Ir vacancy migration along the Σ3 [1-10](111) symmetric tilt GB of IrAl (CsCl structure)
functional: r2SCAN
remark: not checked against measurements
defect formation energy at the boundary minus that of the same defect in bulk IrAl: 1.22 eV